- molybdenum, [111] axis strained by +2.4%, remaining dimensions unchanged: DFT-PBEsol mean distance to the nearest neighbour 2.716 Å, shortest distance from Mo to its first shell of neighbours 2.716 Å, longest distance from Mo to its first shell of neighbours 2.774 Å
- B2NP (P-6m2, hexagonal), at the lattice parameters of B2NAs: rev-vdW-DF2 mean distance to the nearest neighbour 1.764 Å, mean distance from the P site to its 3 nearest neighbours 1.764 Å